1. β-Si₃N₄(0001) surface, slab thickness = 5.9 Å: SCAN theoretical Eg 2.55 eV; vs measured: bulk Si3N4 (amorphous): band gap 5.0 eV (approximate value)
2. Li3Bi (space group P63/mmc), (0001) surface, 4.3 Å film: DFT (PBE) theoretical minimum direct energy gap 0.930 eV
3. ZrTe₂ (space group P3̄m1), V_Te⁰ defect, 27-atom simulation cell: DFT (PBEsol) near-Fermi-level density of states (DOS, window half-width ≈ 0.4 eV) 0.423 states/eV per atom
4. CuFeOSe(112̄0) surface (space group P3m1), slab thickness = 3.5 Å: DFT (PBE) (remark: not the ground state) net spin moment 0.96 μ_B/atom